crystal  symmetry  case  method  remark  net spin within the atom's Voronoi cell [electrons]
Si  -  C substitutional paired with an Au substitutional (C_Si–Au_Si), charge 0, spin 1/2, about Cs symmetry, nucleus: Si with 4 Si at 2.35 to 2.38 Å, 7.63 Å from the atom with the most spin, mean of 2 alike  DD-PBE0 on HSE06 geometries  -  0.017
α-quartz SiO₂  -  Al-for-Si substitution (Al_Si), charge +1, spin 1, about C2 symmetry, nucleus: Si with 4 O at 1.60 to 1.61 Å, 3.73 Å from the atom with the most spin, mean of 2 alike  PBEsol on HSE06 geometries  HSE06, which gave the structure, may spread the hole too far  -0.001
monoclinic HfO₂  #14  O vacancy paired with an In-for-Hf substitution (V_O–In_Hf), charge 0, spin 1/2, on the O site with 3 Hf at a mean 2.08 Å, about C1 symmetry, nucleus: Hf with 6 O at 2.03 to 2.16 Å, 3.86 Å from the atom with the most spin  PBEsol on HSE06 geometries  this charge is never the stable one  0.114
β-Si₃N₄  -  Ga-for-Si substitution (Ga_Si), charge 0, spin 1/2, about Cs symmetry, nucleus: Si with 4 N at 1.72 to 1.77 Å, 1.77 Å from the atom with the most spin, mean of 2 alike  DD-PBE0 on HSE06 geometries  -  0.001
4H-SiC  -  N-for-C substitution paired with a F-for-C substitution (N_C–F_C), 4H polytype, charge -1, spin 1/2, on the hexagonal site of C and the quasi-cubic site of C, about C1 symmetry, nucleus: Si with 3 C at 1.89 to 1.94 Å, 2.97 Å from the atom with the most spin  PBEsol on HSE06 geometries  -  0.149